Calculated properties

Within ωB97M-V//ωB97X-D3(BJ), the gas-phase EI fragmentation MoCl2I + e⁻ → [MoClI]⁺ + Cl + 2e⁻ (remark: not checked against measurements) is found to have a thermochemical threshold energy at 0 K of 12.37 eV.
Nb2C (P-3m1) (r2SCAN structure) was studied in LAK + Boltzmann transport with a constant relaxation time (remark: the same calculation in r2SCAN missed its lab check on Hall coefficients for a constant mean free path; the lattice has imaginary phonons at 295 K in one or more functionals), where its ordinary weak-field Hall coefficient at 295 K (negative if electron-like) (field along a) equals -31.6 ×10⁻¹⁰ m³/C, its ordinary weak-field Hall coefficient at 295 K (negative if electron-like) (field along c) equals -22.6 ×10⁻¹⁰ m³/C and its ordinary weak-field Hall coefficient at 295 K (negative if electron-like) (averaged over directions) equals -28.6 ×10⁻¹⁰ m³/C.
AlCl3/θ-CuAl2(001) (Al termination, Cu precoverage 21.9 nm⁻²) (supercell area of 1.46 nm²) was studied in r2SCAN+rVV10//rev-vdW-DF2 (remark: the same calculation in rev-vdW-DF2 missed its lab check on clean surfaces; the surface itself rearranges; the layer rearranges into a lower form than its reference; an adsorbed state may be short-lived; the layer has a lower arrangement that the search missed; the layer is metastable), where its adsorption energy (negative if bound) equals -3.18 eV and its change in adsorption energy from the clean surface (positive if weaker) equals -1.37 eV.
An ordered monolayer of the thiol C11H22S (R-SH → RS* + H*, R = undec-10-enyl, H* on a surface anion) on clean α-Al2O3(0001) surface (molecular coverage 5.11 nm⁻², 1 per periodic cell) was studied in rev-vdW-DF2 (remark: this kind of calculation missed its lab check), where its monolayer thickness (from the uncoated surface's top atom to the molecules', not counting H) equals 14.8 Å.